Computed values

Calculations on tetragonal SnBa [I4_1/amd] with r2SCAN yield a reflectance (450 nm) of 49 %, a reflectance (550 nm) of 40 %, a reflectance (633 nm) of 44 % and a reflectance (650 nm) of 44 %. Calculations on orthorhombic PdZr4C2 [Cmcm] with r2SCAN yield a reflectance (450 nm) of 39 %, a reflectance (550 nm) of 43 %, a reflectance (633 nm) of 46 % and a reflectance (650 nm) of 47 %. Calculations on tetragonal RhNi4La2Si3 [P-4m2] with r2SCAN yield a reflectance (450 nm) of 45 %, a reflectance (550 nm) of 49 %, a reflectance (633 nm) of 59 % and a reflectance (650 nm) of 60 %. With r2SCAN, we obtain for monoclinic ZnZr2As [P2_1/m] a reflectance (450 nm) of 44 %, a reflectance (550 nm) of 45 %, a reflectance (633 nm) of 47 % and a reflectance (650 nm) of 47 %. Calculations on tetragonal IrNaAs [P4/nmm] with r2SCAN yield a reflectance (450 nm) of 39 %, a reflectance (550 nm) of 35 %, a reflectance (633 nm) of 32 % and a reflectance (650 nm) of 30 %. Calculations on orthorhombic SnAu5Mg6 [Immm] with r2SCAN yield a reflectance (450 nm) of 87 %, a reflectance (550 nm) of 88 %, a reflectance (633 nm) of 88 % and a reflectance (650 nm) of 88 %. With r2SCAN, we obtain for Mn2RuZnN [P4/mmm] a reflectance (450 nm) of 45 %, a reflectance (550 nm) of 53 %, a reflectance (633 nm) of 58 % and a reflectance (650 nm) of 57 %. Calculations on hexagonal SnPt2Tb [P6_3/mmc] with r2SCAN yield a reflectance (450 nm) of 34 %, a reflectance (550 nm) of 40 %, a reflectance (633 nm) of 52 % and a reflectance (650 nm) of 53 %. Calculations on monoclinic Zn7Au4Ba3 [C2/m] with r2SCAN yield a reflectance (450 nm) of 57 %, a reflectance (550 nm) of 60 %, a reflectance (633 nm) of 63 % and a reflectance (650 nm) of 63 %. Calculations on orthorhombic PtCa2P [Amm2] with r2SCAN yield a reflectance (450 nm) of 35 %, a reflectance (550 nm) of 37 %, a reflectance (633 nm) of 38 % and a reflectance (650 nm) of 37 %. With r2SCAN, we obtain for Sc3IrAl3Si2 [P-62m] a reflectance (450 nm) of 50 %, a reflectance (550 nm) of 50 %, a reflectance (633 nm) of 49 % and a reflectance (650 nm) of 49 %. Calculations on cubic Zn2La [Fd-3m] with r2SCAN yield a reflectance (450 nm) of 68 %, a reflectance (550 nm) of 68 %, a reflectance (633 nm) of 69 % and a reflectance (650 nm) of 67 %.